DFT results

[DFT-PBEsol] orthorhombic Cs3RbPd2H4 (Amm2, orthorhombic): bulk modulus = 15 GPa
[MACE-MPA-0 (machine-learned potential)] CuInSi2O6 (R3): elastic constant C44 = 36.26 GPa, Poisson's ratio (Hill average) = 0.318, longitudinal speed of sound in a polycrystal = 6.921 km/s, transverse speed of sound in a polycrystal = 3.575 km/s, elastic Debye temperature = 548.8 K
[DFT (LDA)] monoclinic C5FeO5 (C2/c, monoclinic), at 2 GPa (remark: doubtful): hole mass (harmonic mean over directions) = 5.234 m_e
[DFT-PBEsol] rhombohedral Co4FeVS8 (R3m, rhombohedral): density of states within about 0.4 eV of the Fermi level = 0.714 states/eV per atom
[r2SCAN+rVV10] orthorhombic C3H3BrO2 (Cmc21, orthorhombic), at 3 GPa: hole mass (harmonic mean over directions) = 3.353 m_e, median energy of the optical transitions = 8.792 eV
[r2SCAN+rVV10] rhombohedral Mo3IrPtAl3 (R3, rhombohedral): density of states within about 0.4 eV of the Fermi level = 0.764 states/eV per atom
[DFT-PBEsol] rhombohedral Pb3ZnS4 (R-3m, rhombohedral) (remark: without LO-TO splitting): top optical phonon = 249 cm-1
[DFT-PBEsol] monoclinic Ca2ZnO2I2 (C2/m, monoclinic): energy of formation = -2.08 eV/atom
[PBEsol+D3(BJ)] Cs3RbK2P2 (P3m1) (remark: doubtful: it includes the strain energy of another functional's geometry): energy of formation = -0.27 eV/atom
[SevenNet-l3i5 (machine-learned potential)] FeGaAl (P42/mmc) (remark: not the ground state): lowest optical phonon at the zone centre (negative if imaginary) = 88.11 cm⁻¹
[HSE06+D3] orthorhombic Ta2Se5 (Pmmn, orthorhombic), -3% biaxial strain parallel to (001): volume = 32.0 Å³/atom
[GFN1-xTB (tight binding)] monoclinic Ti8Si2C3N (Cm, monoclinic), +4.5% [001]/[010] shear strain: energy relative to the unstrained cell = 6.774 meV/atom, shear stress = 3.957 GPa
[r2SCAN+rVV10] tetragonal ScSiGeTaO8 (I-4m2, tetragonal): hole mass (harmonic mean over directions) = 3.206 m_e
[DFT-HSE06] orthorhombic ordered GeSe0.25Te0.75 (Pmc21, orthorhombic), +3% biaxial strain parallel to (001): calculated smallest direct gap = 0.865 eV
[DFT-r2SCAN] RuAl2 (I4/mmm), -0.75% biaxial strain in the (100) plane: lattice constant c = 8.375 Å, density = 6.323 g/cm³, mean distance to the nearest neighbour = 2.579 Å, shortest distance from Ru to its first shell of neighbours = 2.579 Å, longest distance from Ru to its first shell of neighbours = 3.138 Å, strain normal to the (100) plane = 0.535 %; vs expt.: unstrained RuAl2 (Fddd): density = 6.206 g/cm³ (X-ray)
[TM] rhombohedral LiLuS2 (R-3m, rhombohedral): mean electron mass = 0.42 m_e
[MACE-MPA-0 (machine-learned potential)] tetragonal Ca2Pd3AgIn4 (P-4m2, tetragonal): energy of formation = -0.50 eV/atom
[DFT-HSE06] hexagonal InGaO3 (P61, hexagonal), uniaxially strained by -3% along [0001]: lattice constant a = 6.115 Å, lattice constant c = 14.76 Å, density = 4.848 g/cm³, mean distance to the nearest neighbour = 1.880 Å, shortest distance from O to its first shell of neighbours = 1.818 Å, longest distance from O to its first shell of neighbours = 1.887 Å
[DFT (LDA)] L12 TiPd3 (Pm-3m, cubic), -1% biaxial strain parallel to (111): density of states within about 0.2 eV of the Fermi level = 0.594 states/eV per atom, mean Fermi velocity = 2.016 10⁵ m/s, energy relative to the unstrained cell = 4.372 meV/atom, mean in-plane stress, positive in tension = -5.081 GPa
[DFT (LDA)] orthorhombic NaLi3ZrSe2S2 (Cmm2, orthorhombic): energy of formation = -1.29 eV/atom
[DFT-HSE06] tetragonal Pb2Mg2SSe3 (P4mm, tetragonal), at 3 GPa: lattice constant a = 4.076 Å, lattice constant c = 11.29 Å, density = 6.479 g/cm³, mean distance to the nearest neighbour = 2.653 Å, shortest distance from S to its first shell of neighbours = 2.515 Å, longest distance from S to its first shell of neighbours = 2.515 Å
[MACE-MPA-0 (machine-learned potential)] SrZnAsH (R-3m): lowest optical phonon at the zone centre (negative if imaginary) = 72.48 cm⁻¹
[DFT-PBEsol] tetragonal YFeGe (P4/nmm, tetragonal): density of states within about 0.2 eV of the Fermi level = 1.029 states/eV per atom
[DFT-HSE06] Pb2ZnWO6 (I4/m), at 6 GPa: lattice constant a = 5.544 Å, lattice constant c = 8.040 Å, density = 10.21 g/cm³, mean distance to the nearest neighbour = 2.060 Å, shortest distance from W to its first shell of neighbours = 1.907 Å, longest distance from W to its first shell of neighbours = 1.915 Å
[DFT (LDA)] Ti2GaN (R-3m): density of states within about 0.2 eV of the Fermi level = 0.413 states/eV per atom, mean Fermi velocity = 3.191 10⁵ m/s
[DFT-r2SCAN] rhombohedral SrCd2Au2Al2 (R-3m, rhombohedral): bulk modulus = 68 GPa
[DFT-PBEsol] tetragonal BaWO4, -2% biaxial strain parallel to (100): energy relative to the unstrained cell = 3.531 meV/atom, mean in-plane stress, positive in tension = -1.417 GPa
[DFT-r2SCAN] orthorhombic CoPt2Cu3 (Pmmm, orthorhombic): Poisson's ratio (Hill average) = 0.341, longitudinal speed of sound in a polycrystal = 4.579 km/s, transverse speed of sound in a polycrystal = 2.248 km/s, elastic Debye temperature = 321.0 K
[DFT-HSE06] trigonal InMnVH6 (P312, trigonal) (remark: doubtful: it includes the strain energy of another functional's geometry): energy of formation = 0.15 eV/atom
[r2SCAN+rVV10] monoclinic Pb3SnSeSTe2 (Pm, monoclinic), ordered Pm structure with 20% unlike-atom pairs (remark: doubtful: it includes the strain energy of another functional's geometry): energy of formation = -0.53 eV/atom
[AM05] tetragonal ZrNi2In5 (I4/mmm, tetragonal): density of states within about 0.2 eV of the Fermi level = 0.372 states/eV per atom
[DFT (LDA)] chalcopyrite CuGaS2, -1.2% biaxial strain parallel to (110): energy relative to the unstrained cell = 2.761 meV/atom, mean in-plane stress, positive in tension = -2.052 GPa